rock salt SnAs, (110) facet, thickness t = 12.1 Å by DFT-PBEsol (remark: doubtful) => density of states within about 0.2 eV of the Fermi level 0.440 states/eV per atom
ZnHg₄Se₂Te₃ (space group Imm2), (100) facet, thickness t = 8.9 Å by DFT-PBEsol => electron affinity 4.45 eV
intermetallic FeCoPt (space group I4mm), (100) facet, thickness t = 5.3 Å by MACE-MPA-0 (machine-learned potential) => surface energy 1.84 J/m²
zirconium silicide Zr₂Si (space group I4/mmm), (100) facet, thickness t = 9.7 Å by DFT-PBEsol => surface energy 2.07 J/m²